DFT results

Compound & System & Theory & Remark & E$_B$(Ir 4f7/2) (E$_F$ = 0, calibrated to one experimental line) [eV] & Ir 4f7/2 CLS relative to the substrate component [eV] \\
\hline
bare Ir(111) & surface Ir atom (bonded to 9 Ir, and to Cl of the adsorbate; level with the adsorbate-free surface's top heavy atom; one of 3 alike) beside reacted HCl (split into Cl (on Ir) and H (on Ir)), coverage 0.98 per nm² & RPBE ΔSCF on r2SCAN+rVV10 geometries & other products may be lower & 60.45 & -0.36 \\